We ran transition-state theory on HSE06-D3(BJ)//r2SCAN+rVV10 (no better than guessing on published processes) on the initial uptake of HfCl4 after the inhibitor (dimethylamino)trimethylsilane (100 Pa; a layer with a one-molecule gap in each cell wherever it stays) on Si(100)-(2×1), with one H on each dimer atom versus amorphous SiO2 with 4.1 OH per nm² (precursor at 10 Pa) (remark: r2SCAN+rVV10 missed its lab check on sticking probabilities; first steps on ideal surfaces, not a film's selectivity; one patch of a glass that a learned potential made; the limits are for a further step that takes 1 s or no time; the slab has a lower form; this approach missed its lab check on selectivity; uptake on SiO2 may be too high) and found that its log10 relative uptake rate (H-terminated Si vs. SiO2, 150 °C, lower limit) is -15.4, its log10 relative uptake rate (H-terminated Si vs. SiO2, 250 °C, lower limit) is -12.5, its log10 uptake rate ratio (H-terminated Si/SiO2, 150 °C, upper bound) is -9.7 and its log10 uptake rate ratio (H-terminated Si/SiO2, 250 °C, upper bound) is -7.9.